Simulation summary

At the r²SCAN+rVV10 level, C$_8$KNa$_7$O$_{16}$ in P1 shows a G of 17 GPa and a Young's modulus E of 44 GPa. At the r²SCAN+rVV10 level, UO2Cl2·H2O in P21/m (no spin) shows a ρ of 4.46 g/cm3 and an E$_{coh}$ of 4.81 eV per atom. According to r2SCAN, N$_3$TaTh in Cmcm has an enthalpy of formation of -1.56 eV per atom. According to r2SCAN, BeNb$_4$NiSi$_2$Ta$_4$ in P4/nbm has a volume of 15.7 A^3/atom. At the r2SCAN level, Ti3TaC3N in Pm-3m shows a net spin moment of 0.00 μ_B/atom. According to r²SCAN+U, Cu2Ti5O11 in P1 (no spin) has a calculated E$_{gap}$ of 1.36 eV. At the r²SCAN+rVV10 level, monoclinic Rb4AsBr3 in #4 shows a net spin moment of 0.00 μ_B/atom. According to r2SCAN, NO$_4$Sr$_4$Y in I4/m has an enthalpy of formation of -2.69 eV per atom. According to r²SCAN+rVV10, the (01$\bar{1}$5) face of K$_3$Sc$_4$Te$_8$ in R$\bar{3}$m has a surface energy per unit area of 0.46 J m⁻². At the r2SCAN level, the (101) surface of Pt2NiAl in P4/mmm shows a surface energy per unit area of 2.04 J m⁻². According to HSE06+D3, AsSbTe$_3$ in C2/m has an enthalpy of formation of -0.04 eV per atom. According to r²SCAN+rVV10, Bi$_3$F$_{14}$In$_3$O$_2$ in Pc has a calculated E$_{gap}$ of 2.07 eV. According to r2SCAN, S$_5$Sc$_6$Se in C2/m has a ρ of 3.88 g/cm3, an energy relative to competing phases of 31 meV atom⁻¹, an E$_{coh}$ of 5.51 eV per atom and a DOS at E$_F$ of 0.47 per eV per atom. At the HSE06 with spin-orbit coupling where it matters, over all directions level, CaNdAlO4 in Cmmm (remark: without spin-orbit coupling) shows an average electron effective mass of 0.50 m0. According to r2SCAN, Al$_3$F$_{24}$GdIn$_{12}$ in Fmmm has an enthalpy of formation of -2.62 eV per atom. At the HSE06 level, Li2SrSiO4 in Ama2 shows a calculated min. direct gap of 6.44 eV.